Simulation summary

Formula & Symmetry & System & Method & Remark & Ionization potential [eV] \\
\hline
Cs2BaI4(100) slab & C2/m, No. 12 & 13.4 Å thick layer & DFT-LDA & - & 5.8 \\
Mg2Cd3STe4 & Imm2 & (100) surface, 6.7 Å film & DFT (PBEsol) & - & 5.6 \\
Ni2PtF8(001) slab & C2/m, No. 12 & 4.2 Å thick layer & LDA+U & not the ground state & 7.7 \\
ordered Sn0.5Ge0.25Si0.25(10-10) slab & P-3m1, No. 164 & H-capped slab of thickness 3.7 Å & r2SCAN meta-GGA & - & 4.5 \\
AgCuGeSe3(010) slab & Cc, No. 9 & 18.1 Å thick layer & HSE06 hybrid DFT & - & 5.5 \\
Ba2HfOS3(010) slab & Immm, No. 71 & 10.0 Å thick layer & r²SCAN+D3(BJ) & - & 4.5 \\
Sr2AsI & - & (11-20) film, about 9 Å thick (on the ordered crystal's own axes), with Sb for the outermost As & HSEsol & - & 4.1 \\
In2Al3P3Sb2(11-20) slab & R3m, No. 160 & 4.2 Å thick layer & r2SCAN meta-GGA & - & 5.6 \\
CdSbI & P21/m & sheet, 1 layer & HISS+SOC & - & 5.8 \\
thiodithiazyl dichloride & - & nanosheet & SCAN+rVV10 & doubtful & 6.4 \\
SrCu2Se2(11-20) slab & P-3m1, No. 164 & 10.3 Å thick layer & HISS & - & 4.6 \\
K2NaCrH6(110) slab & Fm-3m, No. 225 & 5.7 Å thick layer & DFT (PBEsol) & - & 3.9 \\
YAP (yttrium orthoaluminate) & - & (001) slab, 5.2 Å thick layer & HSE06 hybrid DFT & - & 6.6 \\
In2GaAlTe4 & I-42m & (100) surface, 16.6 Å film & N12 & doubtful: the cells may differ in a second way, such as a distortion that only some of them made, so their differences needn't come from the stated change & 4.8 \\
VPt2SSe5 & Cm & sheet, 1 layer & r2SCAN meta-GGA & doubtful & 5.6 \\
MgCd2SSe2(11-20) slab & P3m1, No. 156 & 7.8 Å thick layer & HISS+SOC & - & 6.5 \\
InAl2P2As(10-10) slab & P63mc, No. 186 & 3.5 Å thick layer & DFT (PBEsol) & - & 5.1 \\
Cd2HgSeTe2(010) slab & Cmc21, No. 36 & 3.9 Å thick layer & TM & - & 5.4 \\
KAuTe2(100) slab & P4/mbm, No. 127 & 12.1 Å thick layer & DFT (PBEsol) & - & 5.0 \\
ordered AlP0.4Sb0.6(11-20) slab & R3m, No. 160 & 8.3 Å thick layer & DFT-LDA & - & 5.3 \\
NaAsS2(100) slab & C2/c, No. 15 & 13.2 Å thick layer & r2SCAN meta-GGA & - & 5.2 \\
CdHg3ZnTe5(11-20) slab & R3m, No. 160 & 4.5 Å thick layer & DFT-LDA & - & 5.4 \\
NbMoS3Se & Cm, No. 8 & nanosheet, 1L & DFT-LDA & - & 6.1 \\
PbAl2ZrO6(10-10) slab & P-3m1, No. 164 & 9.0 Å thick layer & vdW-DF3-opt2 & - & 5.3 \\
rubidium oxide & - & (10-10)-oriented slab, thickness of about 14 Å, with substitution of the outermost Rb by Na & DFT (PBEsol) & - & 2.9 \\
Na5GaGe2(001) slab & P21/m, No. 11 & 8.1 Å thick layer & r²SCAN+SOC & - & 2.6 \\
AuSnInSe3(110) slab & Cmcm, No. 63 & 11.5 Å thick layer & DFT (PBEsol) & - & 5.2 \\
Ag2PdF4 & - & (010)-oriented slab, around 9 Å in thickness, indices relative to the ordered structure's axes & HSE06 hybrid DFT & - & 7.2 \\
ruthenium diselenide & C2/m, No. 12 & nanosheet, 1L & rev-vdW-DF2 & - & 5.0 \\
ordered GaAs0.8Sb0.2(100) slab & I-4m2, No. 119 & 6.1 Å thick layer & HSE06 hybrid DFT & - & 5.1 \\
W2MoS4Te2 & - & neutral Mo-on-Te antisite (next to 1 Mo and 2 W) in a sheet, simulation box of 27 atoms & DFT-LDA & doubtful & 4.1 \\
GaAl3N3As(11-20) slab & P3m1, No. 156 & 8.2 Å thick layer & r2SCAN meta-GGA & - & 4.3 \\